Simulation summary

formula  symmetry  system  theory  substitution energy [eV]
trigonal NaBa₃Nb₂O₉  #164  F substitutional on O (F_O) (next to 2 Nb), substituted fraction x = 1/18  SevenNet-l3i5 (machine-learned potential)  -3.38
TiTaCo2Al4  P4mm  Zr substituting for Ta, 1 in 4  vdW-DF3-opt1  -0.41
tetragonal Hf₄SiP  #124  Zr substitutional on Hf (Zr_Hf), substituted fraction x = 1/16  r2SCAN  -0.10
chalcopyrite silver aluminum selenide  -  In substitutional on Al (In_Al), substituted fraction x = 1/10  r2SCAN+rVV10  0.90